DFT results

[DFT-r2SCAN] amorphous InGaZnO4 of low density (5.53 g/cm³), O atom (bonded to 1 In and 2 Ga; 2.92 Å from the defect) at an O vacancy holding one H (charge +1; as H on metal; the missing O was bonded to 3 In and 1 Ga; nearest metals Ga at 1.9 Å, In at 2.5 Å, In at 2.5 Å, In at 2.6 Å and Ga at 3.3 Å) (remark: such values missed their lab check; a learned potential made the glass): quadrupole coupling C_Q of ¹⁷O = 4.47 MHz, field-gradient asymmetry η = 0.29
[DFT-r2SCAN] amorphous phase of In-Ga-Zn-O with 3:1:2 cation stoichiometry, O atom (bonded to 2 In and 1 Zn; to 2 In and 2 Zn without the defect; 2.47 Å from the defect) at interstitial H (charge +1; as a hydroxyl; nearest metals Zn at 2.5 Å, In at 2.5 Å, Zn at 2.7 Å, In at 2.8 Å and Ga at 3.5 Å) (remark: such values missed their lab check; a learned potential made the glass; includes a lasting rearrangement of the glass): quadrupole coupling C_Q of ¹⁷O = 5.83 MHz, field-gradient asymmetry η = 0.08
[HSE06 on r2SCAN geometries] amorphous phase of In-Ga-Zn-O with 10:1:1 cation stoichiometry, O atom (bonded to 3 In and 1 Zn; 2.56 Å from the defect) at an O vacancy holding one H (charge -1; as H on metal; the missing O was bonded to 3 In; nearest metals In at 2.1 Å, In at 2.1 Å, In at 3.1 Å, In at 3.6 Å and Ga at 3.7 Å) (remark: such values missed their lab check; a learned potential made the glass; it may ionize in a larger cell; metals trap two of the electrons, and in HSE06 such forms are almost never as stable as charge +1; includes a lasting rearrangement of the glass): quadrupole coupling C_Q of ¹⁷O = -0.77 MHz
[DFT-r2SCAN] amorphous indium gallium oxide with an atomic In:Ga ratio of 2:1, O atom (bonded to 2 In and 2 Ga at 1.88 to 2.38 Å), melt-quench model no. 1, without defects (remark: such values missed their lab check; a learned potential made the glass): quadrupole coupling C_Q of ¹⁷O = -2.07 MHz, field-gradient asymmetry η = 0.17
[DFT-r2SCAN] amorphous phase of In-Ga-Zn-O with 2:1:1 cation stoichiometry, O atom (neighbours Ga at 1.98 Å (which has 5 O), Ga at 2.04 Å (5 O), Zn at 2.11 Å (4 O), In at 2.15 Å (5 O); 2.53 Å from the defect) at an O vacancy holding one H (charge +1; as H on metal; the missing O was bonded to 1 In, 1 Ga and 1 Zn; nearest metals Zn at 1.7 Å, In at 2.1 Å, Ga at 2.5 Å, Ga at 3.0 Å and Zn at 3.6 Å) (remark: such values missed their lab check; a learned potential made the glass; includes a lasting rearrangement of the glass): quadrupole coupling C_Q of ¹⁷O = 3.40 MHz, field-gradient asymmetry η = 0.56
[LAK on r2SCAN geometries] amorphous phase of In-Ga-Zn-O with 2:2:1 cation stoichiometry, O atom (bonded to 2 In and 1 Ga at 1.85 to 2.17 Å), melt-quench model no. 4, without defects (remark: such values missed their lab check; a learned potential made the glass): quadrupole coupling C_Q of ¹⁷O = 4.82 MHz
[DFT-r2SCAN] amorphous In-Ga-Zn oxide (In:Ga:Zn = 1:1:2), O atom (bonded to 2 In and 1 Ga at 1.92 to 2.17 Å), defect-free, quenched sample 2 (remark: such values missed their lab check; a learned potential made the glass; the sign means little, as η is near 1): quadrupole coupling C_Q of ¹⁷O = 3.55 MHz, field-gradient asymmetry η = 1
[DFT-r2SCAN] amorphous phase of In-Ga-Zn-O with 1:3:2 cation stoichiometry, O atom (bonded to 1 In, 1 Ga and 1 Zn; 3.85 Å from the defect) at interstitial H (charge -1; as a hydroxyl; nearest metals Zn at 2.4 Å, In at 2.7 Å, Ga at 2.7 Å, Zn at 2.7 Å and In at 2.8 Å) (remark: such values missed their lab check; a learned potential made the glass; metals trap two of the electrons, and in HSE06 such forms are almost never as stable as charge +1; includes a lasting rearrangement of the glass; the sign means little, as η is near 1): quadrupole coupling C_Q of ¹⁷O = 3.41 MHz, field-gradient asymmetry η = 0.93